rocksalt TiC in Fm-3m, (001) surface plane, 4.3 Å film by PBEsol → density of states within about 0.2 eV of the Fermi level 0.231 states/eV per atom